{"compound": "Rb3Ce2USe6", "space_group": "C2/m, monoclinic", "method": "r²SCAN+rVV10", "5f-projected electron count per U site in the occupied bands": 3.2, "occupied U 5f band centre relative to the VBM [eV]": -0.13, "4p-projected electron count per Se site in the occupied bands": 4.8, "occupied Se 4p band centre relative to the VBM [eV]": -3.15}
{"compound": "Ba3Sb2Se7", "space_group": "C2/c, monoclinic", "method": "r²SCAN+rVV10", "modulus of rigidity [GPa]": 16.1, "elastic modulus (E) [GPa]": 39.7, "lateral contraction ratio ν": 0.23, "density ρ [g/cc]": 5.21, "B [GPa]": 24.7, "universal elastic anisotropy index": 0.36}
{"compound": "C9H6Cl3NO", "space_group": "P2_1/c, monoclinic", "method": "r²SCAN+rVV10", "E_hull [meV atom⁻¹]": 269, "atomisation energy per atom [eV atom⁻¹]": 4.92, "density ρ [g/cc]": 1.72}
{"compound": "Sc4Ru2RhIn", "space_group": "R-3m, rhombohedral", "method": "r²SCAN", "reflectivity (450 nm) [%]": 38, "reflectivity (550 nm) [%]": 42, "reflectivity (633 nm) [%]": 50, "reflectivity (650 nm) [%]": 51}